r2SCAN meta-GGA gives an O monovacancy next to 2 Al substituted for 2 Hf near the interface of amorphous In3GaZn2O8 capped with amorphous HfO2 (0.1 Å deep in a-HfO2, measured from interface 1) (remark: one site in one model; shallow levels aren't counted; a nearby site is lower; a lower state of another sort isn't counted; includes a wider rearrangement of the stack) a lowest-formation-energy charge state with the Fermi level at the valence band edge of amorphous In3GaZn2O8 of 2 e and a q at EF = E_CBM of amorphous In3GaZn2O8 of 0.00 e.
rev-vdW-DF2 on r²SCAN+rVV10 geometries predicts that the reaction Si-O + HF → Si-F + H-O of one molecule with one Si-O bond in densified amorphous SiO2 (at one 1.65 Å bond picked for a low transition state, with the attacked Si bonded to 4 O, and the leaving O to 2 Si at an angle of 124° to the bond) (remark: barely checked against measurements; the glass is a bond-switching model; probably about 0.2 eV too low, to judge by coupled cluster on molecules) has a transition-state energy relative to the gas-phase molecule and pristine glass of 0.42 eV and an activation energy relative to the molecule's lowest-energy state next to the bond of 0.39 eV.
transition-state theory on r²SCAN+rVV10 predicts that (2,4-dimethylpentadienyl)(ethylcyclopentadienyl)ruthenium adsorbed on a full inhibitor layer of acetic acid (bound by AcOH → C2H3O2* + ½ H2; 5.6 per nm²) on bare TiN(100) (1.78 nm² cell, gas at 10 Pa) (remark: not checked against measurements; its electronic state is in doubt; with estimated vibrations) has a log10 of the equilibrium fractional coverage of the molecular (non-dissociated) precursor state at 250 °C, ignoring its reactions of -9.8.
rev-vdW-DF2 predicts that H–O bond scission of OH* to H* + O* over the Al/Co termination of CoAl(110) (remark: not checked against measurements) has a ΔEr (each adsorbed species calculated separately) of -0.64 eV.